DFT results

According to DFT (PBE), TaMn2 Laves phase has a m_spin(Ta) of 0.03 μB and a m_spin(Mn) of 0.99 μB.

According to vdW-DF-cx, TaCl3 (space group C2/m) has a m_spin(Ta) of 0.00 μB.

According to rev-vdW-DF2, C15 TaV2 (space group Fd-3m) has a m_spin(Ta) of 0.00 μB and a m_spin(V) of 0.00 μB.

According to DFT (PBEsol), C14 Laves phase TaFe2 has a m_spin(Ta) of 0.08 μB and a m_spin(Fe) of 0.82 μB.